{"formula": "CuV2O6 (copper metavanadate)", "sg": "P-1", "xc": "r2SCAN+U", "rigidity modulus [GPa]": 28, "modulus of elasticity in tension [GPa]": 68}
{"formula": "hexagonal nickel(II) telluride", "xc": "r2SCAN+rVV10", "total magnetic moment per atom [μB/atom]": 0.00}
{"formula": "CsAg3S2", "sg": "P-3m1", "xc": "r2SCAN", "total magnetic moment per atom [μB/atom]": 0.00}
{"formula": "scheelite-type sodium perrhenate", "case": "gap: HSE06, wavelength: 470, thickness: 500", "xc": "r2SCAN with independent particles and HSE06's gap, at long wavelengths", "long-wavelength refractive index (IPA)": 1.93, "Δn(ω→0) in the IPA": 0.008}
{"formula": "Se8S", "sg": "C2", "xc": "r2SCAN", "bulk modulus K [GPa]": 14}
{"formula": "Be5Te4S", "sg": "I-4", "xc": "r2SCAN", "rigidity modulus [GPa]": 47, "modulus of elasticity in tension [GPa]": 113}
{"formula": "Lu2In2Te3Se", "sg": "R-3m", "xc": "r2SCAN", "remark": "without spin-orbit coupling", "computed VBM–CBM gap [eV]": 0.10}
{"formula": "SnP2O7 (tin(IV) pyrophosphate)", "sg": "P6_3/m", "xc": "HSE06", "computed minimum direct band gap [eV]": 6.34, "theoretical density [g/cm3]": 3.49, "E_hull (compound itself excluded from the hull) [meV atom⁻¹]": -88}